Calculated properties

monoclinic HfO2 in P21/c, F on O's site next to Lu on Hf's site, charge +1, spin 1/2, on the O site with 3 Hf at a mean 2.08 Å, about C1 symmetry, nucleus: O with 2 Hf at 2.13 to 2.15 Å and 1 Lu at 2.38 Å, with the most spin by HSE → ¹⁷O principal hyperfine coupling constant (smallest in magnitude) 66.0 MHz, ¹⁷O principal hyperfine coupling constant (middle by magnitude) 66.6 MHz, principal component of A(¹⁷O) with the largest absolute value -272 MHz, A_iso^core(¹⁷O) 95.7 MHz
monoclinic ZrO2 in P2_1/c, #14, Ba-for-Zr substitution (Ba_Zr), charge -1, spin 1/2, about C1 symmetry, nucleus: O with 1 O at 2.05 Å and 4 Zr at 2.14 to 2.74 Å, with the most spin by HSE (remark: this charge is never the stable one) → ¹⁷O principal hyperfine coupling constant (smallest in magnitude) 0.39 MHz, ¹⁷O principal hyperfine coupling constant (middle by magnitude) -1.16 MHz, principal component of A(¹⁷O) with the largest absolute value -254 MHz, A_iso^core(¹⁷O) 73.1 MHz